| compound | space group | case | functional | remark | result | measured |
|---|---|---|---|---|---|---|
| cubic double perovskite barium gadolinium niobate | - | - | HSE06+BSE | doubtful | binding energy of the first direct exciton 0.589 eV; E_opt (first bright exciton) 3.926 eV; real part of the complex refractive index at 589 nm with excitonic effects 2.140 | - |
| rhombohedral COTe | No. 160 | -1% [11-20] uniaxial strain | HSE06+BSE | - | binding energy of the first direct exciton 2.777 eV; E_opt (first bright exciton) 3.306 eV | - |
| rhombohedral RbYbO2 | No. 166 | - | HSE06+BSE | - | binding energy of the first direct exciton 0.606 eV; E_opt (first bright exciton) 4.783 eV; real part of the complex refractive index at 589 nm with excitonic effects 1.936 | - |
| orthorhombic aluminum(II) oxide (AlO) | No. 44 | - | HSE06+BSE | - | binding energy of the first direct exciton 1.003 eV; E_opt (first bright exciton) 2.356 eV | - |
| C14H24Ge2 | C2/m | - | HSE06+BSE | - | binding energy of the first direct exciton 2.432 eV; real part of the complex refractive index at 589 nm with excitonic effects 1.759 | - |
| hexagonal BaAlBO3F2 | No. 176 | - | HSE06+BSE | - | binding energy of the first direct exciton 1.578 eV; real part of the complex refractive index at 589 nm with excitonic effects 1.711 | - |
| tetragonal Cd2TeSO8 | No. 115 | - | HSE06+BSE | - | binding energy of the first direct exciton 2.199 eV; E_opt (first bright exciton) 2.814 eV | - |
| orthorhombic chlorosilane (SiH3Cl) | No. 36 | - | HSE06+BSE | - | binding energy of the first direct exciton 1.912 eV; E_opt (first bright exciton) 5.076 eV; real part of the complex refractive index at 589 nm with excitonic effects 1.702 | - |
| monoclinic C2H5N3O3 | No. 9 | 4 GPa | HSE06+BSE | - | binding energy of the first direct exciton 1.973 eV; E_opt (first bright exciton) 3.689 eV | - |
| SiCl3 | R-3 | +0.75% shear strain between [1-100] and [11-20] | HSE06+BSE | - | binding energy of the first direct exciton 2.075 eV; E_opt (first bright exciton) 4.446 eV; real part of the complex refractive index at 589 nm with excitonic effects 1.755 | - |
| wolframite indium orthotantalate | No. 13 | (001) biaxial strain, ε_∥ = +1%, ε_⊥ = 0 | HSE06+BSE | - | binding energy of the first direct exciton 0.535 eV; E_opt (first bright exciton) 4.892 eV; real part of the complex refractive index at 589 nm with excitonic effects 2.244 | - |
| Li2NaTaSe2S2 | Fmm2 | - | G0W0+BSE | - | binding energy of the first direct exciton 1.231 eV; E_opt (first bright exciton) 3.595 eV; real part of the complex refractive index at 589 nm with excitonic effects 2.164 | - |
| monoclinic C8H18N2O4 | No. 12 | 1 GPa | G0W0+BSE | - | binding energy of the first direct exciton 3.310 eV; real part of the complex refractive index at 589 nm with excitonic effects 1.630 | - |
| fcc Rn | - | initial structure: fcc | HSE06+BSE | - | binding energy of the first direct exciton 1.108 eV; E_opt (first bright exciton) 4.958 eV; real part of the complex refractive index at 589 nm with excitonic effects 1.714 | - |
| cubic Zr3TiO8 | No. 215 | under biaxial strain of +1.2% in the (001) plane | HSE06+BSE | - | binding energy of the first direct exciton 0.584 eV; E_opt (first bright exciton) 4.582 eV; real part of the complex refractive index at 589 nm with excitonic effects 2.359 | - |
| orthorhombic selenium(IV) oxide (SeO2) | No. 19 | - | HSE06+BSE | - | binding energy of the first direct exciton 1.072 eV; E_opt (first bright exciton) 3.870 eV; real part of the complex refractive index at 589 nm with excitonic effects 2.178 | SeO2 (P42/mbc): refractive index = 1.76 (at 589 nm) |